Crystal & Space group & Case & Method & Remark & Result \\
\hline
O on N's site in a stack of monoclinic ZrO2(010) between TiN(001) electrodes with 5.5 more O per nm² & - & located in the electrode at a distance of 4.3 Å from interface #1, CN = 6 (Ti), areal concentration 9.2×10¹³ cm⁻² & GGA-PBEsol & one site in one model & Bader charge of the O atom -1.40 e \\
orthorhombic Si$_{2}$CN$_{4}$ & Aea2, orthorhombic & O substituting for N (ON), at the 8b Wyckoff position with 1 C nearest neighbours, average distance 1.21 Å & r²SCAN & - & net atomic charge of O from Bader analysis, defect charge state +1 -1.39 e; net atomic charge of O from Bader analysis, defect charge state 0 -1.41 e; net atomic charge of O from Bader analysis, defect charge state -1 -1.43 e \\
tetragonal MgF$_{2}$ & - & O substituting for F (OF) & r²SCAN & - & net atomic charge of O from Bader analysis, defect charge state +1 -0.23 e; net atomic charge of O from Bader analysis, defect charge state 0 -0.88 e; net atomic charge of O from Bader analysis, defect charge state -1 -1.66 e \\
interstitial O in a stack of amorphous HfO2 between Ru(0001) electrodes & - & 3.5 Å inside the electrode from interface 1, 10.5×10¹³ per cm² & LAK & one site in one model & Bader charge of the O atom -1.02 e \\
O interstitial in a stack of amorphous Ta$_{2}$O$_{5}$ between two TiN(001) electrodes & - & 2.2 Å into the electrode, measured from interface 1, 8.6×10¹³/cm² & HSE & one site in one model; the defect moves or rebonds away from this site & Bader charge of the O atom -1.46 e \\
O interstitial in a TaN(001)/amorphous SiO$_{2}$/TaN(001) stack with 4.0 additional O per nm² & - & 3.3 Å into the electrode, measured from interface 1, 8.0×10¹³/cm² & LAK & one site in one model & Bader charge of the O atom -1.32 e \\
O_N in an amorphous-HfO$_{2}$ stack with TiN(001) electrodes on both sides & - & located in the electrode at a distance of 4.2 Å from interface #1, CN = 6 (Ti), areal concentration 8.6×10¹³ cm⁻² & HSE & one site in one model & Bader charge of the O atom -1.49 e \\
interstitial O in a stack of amorphous HfO2 and amorphous SiO2 between TiN(001) electrodes with 1.7 more O per nm² & - & 3.2 Å inside the electrode from interface 1 (with the amorphous HfO2), 8.6×10¹³ per cm² & HSE & one site in one model & Bader charge of the O atom -1.21 e \\
2H-WSe2 & P63/mmc & O on Se's site & r²SCAN+rVV10 & - & net atomic charge of O from Bader analysis, defect charge state 0 -1.14 e \\
cubic ZnTe & F-43m, cubic & O substituting for Te (OTe) & r²SCAN+rVV10 & - & net atomic charge of O from Bader analysis, defect charge state 0 -1.25 e; net atomic charge of O from Bader analysis, defect charge state -1 -1.27 e; net atomic charge of O from Bader analysis, defect charge state -2 -1.27 e \\
O interstitial in a metal–insulator–metal stack of amorphous ZrO$_{2}$ with Pt(111) electrodes & - & 3.7 Å into the electrode, measured from interface 1, 9.9×10¹³/cm² & GGA-PBEsol & one site in one model & Bader charge of the O atom -0.76 e \\
CuAu-ordered AlGaAs$_{2}$ & - & interstitial O (O$_{i}$), ordered alloy & r²SCAN & - & net atomic charge of O from Bader analysis, defect charge state 0 -1.44 e; net atomic charge of O from Bader analysis, defect charge state -2 -1.64 e \\
α-GaN & - & interstitial O (O$_{i}$) & r²SCAN & - & net atomic charge of O from Bader analysis, defect charge state +1 -0.86 e; net atomic charge of O from Bader analysis, defect charge state 0 -0.95 e; net atomic charge of O from Bader analysis, defect charge state -2 -1.40 e \\
monoclinic Al$_{7}$InN$_{8}$ & Cm, monoclinic & interstitial O (O$_{i}$), ordered alloy & r²SCAN & - & net atomic charge of O from Bader analysis, defect charge state +1 -1.06 e; net atomic charge of O from Bader analysis, defect charge state 0 -1.19 e; net atomic charge of O from Bader analysis, defect charge state -2 -1.75 e \\
rhombohedral MoS$_{2}$ & - & O substituting for S (OS), site 3a, first coordination shell 3 × Mo, average site–Mo distance 2.40 Å & r²SCAN+rVV10 & - & net atomic charge of O from Bader analysis, defect charge state 0 -1.05 e \\
O-for-N substitution in the TiN(001)/a-Al$_{2}$O$_{3}$/TiN(001) stack (excess O: 5.2 nm⁻²) & - & located in the electrode at a distance of 4.3 Å from interface #1, CN = 6 (Ti), areal concentration 8.6×10¹³ cm⁻² & GGA-PBEsol & one site in one model & Bader charge of the O atom -1.41 e \\
O interstitial in a metal–insulator–metal stack of amorphous Al$_{2}$O$_{3}$ with W(110) electrodes & - & 3.5 Å into the electrode, measured from interface 1, 8.8×10¹³/cm² & r²SCAN & one site in one model; unstable Bader basins & Bader charge of the O atom -1.33 e \\
interstitial O in a stack of monoclinic HfO2(010) between Pt(111) electrodes & - & 2.9 Å inside the electrode from interface 1, 9.4×10¹³ per cm² & LAK & one site in one model; run without spin & Bader charge of the O atom -0.89 e \\
cubic BAs & F-43m & O on As's site & r²SCAN & - & net atomic charge of O from Bader analysis, defect charge state +1 -1.59 e; net atomic charge of O from Bader analysis, defect charge state 0 -1.62 e; net atomic charge of O from Bader analysis, defect charge state -1 -1.65 e \\
interstitial O in a stack of amorphous SiO$_{2}$ between Ru(0001) electrodes with 1.1 more O per nm² & - & 3.5 Å into the electrode, measured from interface 1, 10.5×10¹³/cm² & LAK & one site in one model & Bader charge of the O atom -1.02 e \\
Te-I & - & interstitial O (O$_{i}$) & r²SCAN+rVV10 & - & net atomic charge of O from Bader analysis, defect charge state 0 -1.17 e \\
monoclinic Al$_{7}$BN$_{8}$ & Cm, monoclinic & O substituting for N (ON), ordered alloy, lattice site 2a, coordination shell B ×1, Al ×3 at avg. 1.83 Å & r²SCAN & this charge state isn't settled; may be far off, from a poor partition & net atomic charge of O from Bader analysis, defect charge state -1 -1.76 e \\
fluorite CaF$_{2}$ & - & interstitial O (O$_{i}$) & r²SCAN & - & net atomic charge of O from Bader analysis, defect charge state +1 -0.02 e; net atomic charge of O from Bader analysis, defect charge state 0 -0.21 e \\
O_N in an amorphous-HfO$_{2}$ stack with TaN(001) electrodes on both sides & - & located in the electrode at a distance of 4.5 Å from interface #1, CN = 6 (Ta), areal concentration 8.0×10¹³ cm⁻² & LAK & one site in one model & Bader charge of the O atom -1.47 e \\